Simulation summary

At the r²SCAN level, Pd9Ga2Bi in #123 (remark: metallic, and in good metals electrons carry most of the heat) shows a bulk/shear modulus ratio of 3.81, a speed of longitudinal sound waves of 4.35 km s⁻¹, a v_t of 1.92 km s⁻¹, a mean acoustic wave velocity of 2.17 km s⁻¹, a θ_D of 259 K and a κ_min of 0.73 W m⁻¹ K⁻¹.
According to r²SCAN, BaY2ZnS5 in #140 has a bulk/shear modulus ratio of 1.85, a speed of longitudinal sound waves of 5.24 km s⁻¹, a v_t of 2.94 km s⁻¹, a mean acoustic wave velocity of 3.27 km s⁻¹, a θ_D of 346 K and a κ_min of 0.78 W m⁻¹ K⁻¹.
According to r²SCAN, Li4P2O7 in #14 has a bulk/shear modulus ratio of 1.82, a speed of longitudinal sound waves of 6.64 km s⁻¹, a v_t of 3.74 km s⁻¹, a mean acoustic wave velocity of 4.16 km s⁻¹, a θ_D of 560 K and a κ_min of 1.6 W m⁻¹ K⁻¹.
According to r²SCAN, AuSbAs in #198 (remark: metallic, and in good metals electrons carry most of the heat) has a bulk/shear modulus ratio of 2.81, a speed of longitudinal sound waves of 3.73 km s⁻¹, a v_t of 1.83 km s⁻¹, a mean acoustic wave velocity of 2.06 km s⁻¹, a θ_D of 216 K and a κ_min of 0.51 W m⁻¹ K⁻¹.
According to r²SCAN, CaRh6SiP3 in P-6m2 (remark: metallic, and in good metals electrons carry most of the heat) has a bulk/shear modulus ratio of 3.00, a speed of longitudinal sound waves of 6.08 km s⁻¹, a v_t of 2.92 km s⁻¹, a mean acoustic wave velocity of 3.28 km s⁻¹, a θ_D of 404 K and a κ_min of 1.1 W m⁻¹ K⁻¹.
At the r²SCAN level, CaNi5Zn7 in #44 (remark: metallic, and in good metals electrons carry most of the heat) shows a bulk/shear modulus ratio of 2.29, a speed of longitudinal sound waves of 5.07 km s⁻¹, a v_t of 2.66 km s⁻¹, a mean acoustic wave velocity of 2.98 km s⁻¹, a θ_D of 372 K and a κ_min of 1.0 W m⁻¹ K⁻¹.
According to r²SCAN, Zr3CuAl3Ge2 in P-62m (remark: metallic, and in good metals electrons carry most of the heat) has a bulk/shear modulus ratio of 1.75, a speed of longitudinal sound waves of 6.11 km s⁻¹, a v_t of 3.48 km s⁻¹, a mean acoustic wave velocity of 3.87 km s⁻¹, a θ_D of 448 K and a κ_min of 1.1 W m⁻¹ K⁻¹.
According to r²SCAN, Sc2Ni3Sn2 in R3m (remark: metallic, and in good metals electrons carry most of the heat) has a bulk/shear modulus ratio of 2.06, a speed of longitudinal sound waves of 5.28 km s⁻¹, a v_t of 2.86 km s⁻¹, a mean acoustic wave velocity of 3.19 km s⁻¹, a θ_D of 372 K and a κ_min of 0.94 W m⁻¹ K⁻¹.